DFT results

orthorhombic B2FeMn (space group Amm2) ((001) plane strained biaxially by +4.5%) was studied in PBEsol+DMFT, where its maximum PM-phase persistent d-shell moment equals 1.824 μ_B and its largest instantaneous d-electron local moment equals 2.547 μ_B. Within PBEsol+DMFT, AlB2-type B2Mn is found to have a maximum PM-phase persistent d-shell moment of 1.807 μ_B and a largest instantaneous d-electron local moment of 2.493 μ_B. Within PBEsol+DMFT, orthorhombic NiSn4 (space group Fmmm) is found to have a maximum PM-phase persistent d-shell moment of 0.040 μ_B, a largest instantaneous d-electron local moment of 0.945 μ_B and a ratio of the quasiparticle effective mass to the band mass of 1.077. tetragonal AlCu4ScSiTi (space group P4/mmm) was studied in PBEsol+DMFT, where its maximum PM-phase persistent d-shell moment equals 0.134 μ_B, its largest instantaneous d-electron local moment equals 1.655 μ_B and its ratio of the quasiparticle effective mass to the band mass equals 1.104. HfVInN (space group P-3m1) was studied in PBEsol+DMFT, where its maximum PM-phase persistent d-shell moment equals 0.202 μ_B, its largest instantaneous d-electron local moment equals 1.815 μ_B and its ratio of the quasiparticle effective mass to the band mass equals 1.194. MoAs (space group P-6m2) was studied in PBEsol+DMFT, where its maximum PM-phase persistent d-shell moment equals 0.095 μ_B, its largest instantaneous d-electron local moment equals 1.748 μ_B and its ratio of the quasiparticle effective mass to the band mass equals 1.109. Within PBEsol+DMFT, tetragonal Pt4Ti3 (space group I4/mmm) is found to have a maximum PM-phase persistent d-shell moment of 0.163 μ_B, a largest instantaneous d-electron local moment of 1.574 μ_B and a ratio of the quasiparticle effective mass to the band mass of 1.132. Within PBEsol+DMFT, trigonal GeS6TiZr (space group P3m1) is found to have a maximum PM-phase persistent d-shell moment of 0.021 μ_B and a largest instantaneous d-electron local moment of 1.429 μ_B.